Calculated properties

largely disordered Pb3Ti on amorphous Al2O3 with 2 O/nm² between them was studied in r2SCAN (remark: a learned potential made the glass; this method failed its lab check), where its EWF equals 3.911 eV.

Within r2SCAN, largely disordered IrZr on an amorphous zirconia substrate, with 4.5 O/nm² at the interface (remark: a learned potential made the glass; this method failed its lab check) is found to have an EWF of 3.851 eV.

largely disordered Pb3Cd on an amorphous zirconia substrate, with 2 O/nm² at the interface was studied in r2SCAN (remark: a learned potential made the glass; this method failed its lab check), where its EWF equals 4.617 eV.

Within r2SCAN, crystalline Ta3Ni on an amorphous alumina substrate, with 4.5 O/nm² at the interface (remark: a learned potential made the glass; this method failed its lab check) is found to have an EWF of 4.098 eV.

Within r2SCAN, largely disordered Zr3Ni on an amorphous alumina substrate, with 4.5 O/nm² at the interface (remark: a learned potential made the glass; this method failed its lab check) is found to have an EWF of 3.286 eV.

Within r2SCAN, Y3Cd on an amorphous zirconia substrate (remark: a learned potential made the glass; this method failed a lab check: effective work function on HfO₂) is found to have an EWF of 3.620 eV.

Within r2SCAN, crystalline MoRu on an amorphous hafnium oxide substrate, with 7 O/nm² at the interface (remark: a learned potential made the glass; this method failed its lab check) is found to have an EWF of 4.849 eV.

Within r2SCAN, crystalline Ta3AlN4 on an amorphous zirconia substrate, with 7 O/nm² at the interface (remark: a learned potential made the glass; this method failed its lab check) is found to have an EWF of 4.176 eV.

RuSr on an amorphous silica substrate was studied in r2SCAN (remark: a learned potential made the glass), where its EWF equals 2.994 eV and its Φm of the separated electrode equals 2.468 eV.

crystalline Mo3Hf on an amorphous alumina substrate was studied in r2SCAN (remark: a learned potential made the glass; this method failed its lab check), where its EWF equals 4.064 eV.

crystalline TiC on amorphous HfSiO4 with 4.5 O/nm² between them was studied in r2SCAN (remark: a learned potential made the glass; this method failed its lab check), where its EWF equals 4.170 eV.

crystalline V3TiN4 on an amorphous zirconia substrate, with 7 O/nm² at the interface was studied in r2SCAN (remark: a learned potential made the glass; this method failed its lab check), where its EWF equals 4.058 eV.

triiron aluminide on an amorphous alumina substrate was studied in r2SCAN (remark: a learned potential made the glass; this method failed a lab check: effective work function on HfO₂), where its EWF equals 4.087 eV.

Within r2SCAN, Zn3Tl on amorphous ZrO2 (remark: a learned potential made the glass; this method failed a lab check: effective work function on HfO₂) is found to have an EWF of 3.878 eV.

crystalline IrNb on an amorphous zirconia substrate was studied in r2SCAN (remark: a learned potential made the glass; this method failed its lab check), where its EWF equals 4.078 eV.

Ni3Ti on an amorphous alumina substrate was studied in r2SCAN (remark: a learned potential made the glass; this method failed a lab check: effective work function on HfO₂), where its EWF equals 4.170 eV.